Simulation summary

* Sc$_{2}$MnFe$_{3}$ [P6$_{3}$/mmc, hexagonal]: r2SCAN meta-GGA unscreened plasma energy of the conduction electrons 1.82 eV, lowest of the three principal unscreened plasma energies 1.49 eV, lowest bulk plasmon energy 14.94 eV, plasmonic FOM (−Re ε/Im ε) at 633 nm 0.03, solar energy absorption of an opaque layer 41 %, T$_{vis}$ of a 10 nm film 21 %
* Mg$_{3}$MnS$_{4}$ [P2/c, monoclinic]: r2SCAN meta-GGA V/N 17.6 A^3/atom
* LaMg$_{2}$Bi$_{3}$ [Pmc2$_{1}$, orthorhombic]: r²SCAN+rVV10 color coordinate L* 76, CIELAB a* (+ red, − green) 0.00, yellowness (b*) 1, C*$_{ab}$ 1
* Rb2HgTcCl6 [C2/m]: r²SCAN+rVV10 formation energy from the elements -1.46 eV atom⁻¹
* ThCu$_{2}$In [P6$_{3}$/mmc, hexagonal]: r2SCAN meta-GGA density of states at the Fermi level with spin-orbit coupling 0.56 per eV per atom
* Ca4NpN5 [I4/m]: r2SCAN meta-GGA energy above the hull (EAH) 0.0 meV atom⁻¹, cohesive energy (E$_{coh}$) 4.99 eV atom⁻¹, volumetric mass density 5.34 g/cm^3, formation energy with SOC -1.352 eV atom⁻¹
* LiAu$_{3}$ [Pm$\bar{3}$m, cubic]: r2SCAN meta-GGA imaginary part of the dielectric constant due to interband transitions at 0.5 eV 137, imaginary part of the dielectric constant due to interband transitions at 0.75 eV 80, imaginary part of the dielectric constant due to interband transitions at 1 eV 45, imaginary part of the dielectric constant due to interband transitions at 1.25 eV 20, imaginary part of the dielectric constant due to interband transitions at 1.5 eV 9.4, imaginary part of the dielectric constant due to interband transitions at 2 eV 3.5
* NbPtAl [P63/mmc]: r2SCAN meta-GGA magnitude of C$_{Q}$(Al) 6.87 MHz, frequency of the uppermost Al NQR line 2.06 MHz
* RaSe$_{3}$ [P$\bar{4}$2$_{1}$m, tetragonal]: r²SCAN+rVV10 energy above the hull (EAH) 0.0 meV atom⁻¹, cohesive energy (E$_{coh}$) 3.66 eV atom⁻¹, volumetric mass density 6.43 g/cm^3, formation energy with SOC -1.215 eV atom⁻¹
* Ba2Au4Zn3In [P-4m2]: r2SCAN meta-GGA density of states at the Fermi level with spin-orbit coupling 0.44 per eV per atom
* YNiSn$_{3}$ [Pbcm, orthorhombic]: r2SCAN meta-GGA (ρλ)_max (worst transport axis) 37.0 ×10⁻¹⁶ Ω m²
* Nb$_{4}$ZnInC$_{2}$ [P$\bar{6}$m2, hexagonal]: r2SCAN meta-GGA Nb 4d partial density of states at the Fermi level per eV per Nb atom 0.68, Zn 3d partial density of states at the Fermi level per eV per Zn atom 0.020, In 5s partial density of states at the Fermi level per eV per In atom 0.008, In 5p partial density of states at the Fermi level per eV per In atom 0.16, C 2p partial density of states at the Fermi level per eV per C atom 0.051